{"compound": "β-Si3N4(0001) terminated with 6.0 NH2/nm² and 6.0 NH/nm²", "system": "etch step (*N)2SiF2 + NH3(g) → (*N)SiF2(NH2) + *NH (NH3 breaking the Si-N back bond; once the site has reacted with 1 HF; the site also has a dative bond to *NH2), surface area of 1.50 nm² per cell", "method": "r2SCAN+rVV10", "remark": "not checked against measurements; other bonds change too", "reaction energy ΔEr from the isolated reactants to the product [eV]": -0.62, "energy of reaction at the most stable site found, referenced to the separated reactants [eV]": -0.67}
{"compound": "gas-phase ion-pair dissociation e⁻ + InF2Cl → InFCl⁺ + F⁻ + e⁻", "method": "r2SCAN-D4//ωB97X-D3(BJ)", "remark": "not checked against measurements", "thermochemical onset at 0 K [eV]": 9.69}
{"compound": "uncovered (110) surface of TiO2 in the rutile structure", "system": "top Ti atom (originally bonded to 5 O) carrying 4 HCOO (the surface has 4 H on its O atoms), surface area of 1.15 nm² per cell", "method": "r2SCAN+rVV10", "remark": "a state may be metastable; sensitive to the slab's thickness", "Bader charge q of the titanium atom [e]": 2.34, "total Bader charge of the ligands [e]": -2.63, "Δz(Ti), outward positive [Å]": 3.09, "shortest bond distance from the Ti atom to the surface [Å]": 1.74, "number of remaining Ti–surface bonds": 1}
{"compound": "amorphous HfO2 with 6.7 OH per 100 Å² of surface", "system": "tetrakis(ethylmethylamido)hafnium adsorbed on a full inhibitor layer of (dimethylamino)trimethylsilane (bound by SiMe3(NMe2) + H* → SiC3H9* + C2H7N; 2.5 per nm²), less one molecule per cell,, 1.19 nm² periodic slab, gas held at 10 Pa", "method": "transition-state theory on rev-vdW-DF2//r2SCAN+rVV10", "remark": "not checked against measurements; crowded by its periodic images; one patch of a glass that a learned potential made; with estimated vibrations", "lg θeq for molecular adsorption at 250 °C, with no reactions considered": -7.6}
{"compound": "amorphous oxide with a metal composition of In:Ga:Zn = 5:1:6", "system": "Zn atom (bonded to 4 O; 3.17 Å from the defect) at an O vacancy holding two H (charge +2; as one H on metal and a hydroxyl; the missing O was bonded to 2 In and 1 Ga; nearest metals Ga at 1.7 Å, In at 2.1 Å, Zn at 3.2 Å, In at 3.3 Å and Zn at 3.4 Å)", "method": "LAK on r2SCAN geometries", "remark": "such values missed their lab check; a learned potential made the glass", "nuclear quadrupole coupling constant C_Q of ⁶⁷Zn [MHz]": 27.4}
{"compound": "I transfer from adsorbed Al(acac)I to the Al/Sc-terminated Al3Sc(111) surface to leave adsorbed Al(acac)", "system": "acac: acetylacetonate", "method": "harmonic transition-state theory on optB88-vdW//rev-vdW-DF2", "remark": "the same calculation in rev-vdW-DF2 missed its lab check on barriers", "log10(k1/s⁻¹), forward step, T = 200 °C": 9.3, "log10(k1/s⁻¹), forward step, T = 300 °C": 10.1, "log10(k1/s⁻¹), forward step, T = 400 °C": 10.7, "log10 of the site-normalized backward rate constant in s⁻¹ at unit coverages, 300 °C": 10.9}
{"compound": "Ru(0001)-(1×1)-H with H in all fcc hollows", "system": "Al atom (bonded to 3 Cl, and to Ru of the surface) of intact adsorbed AlCl3, adsorbed at an areal density of 0.99/nm²", "method": "r2SCAN+rVV10", "aluminum–chlorine bond length [Å]": 2.13, "Al(adsorbate)-Ru(surface) bond distance [Å]": 2.78, "vertical position with respect to the top non-H surface atom prior to adsorption [Å]": 2.9}
{"compound": "cubic CoSi2", "space_group": "Fm-3m", "system": "Mn_i center", "method": "r2SCAN", "q_Bader(Mn) [e]": 0.47, "local magnetic moment on Mn [μB]": 2.31, "relaxation volume [Å3]": 6.1, "closest Mn-Si contact [Å]": 2.45, "closest Mn-Co contact [Å]": 2.58}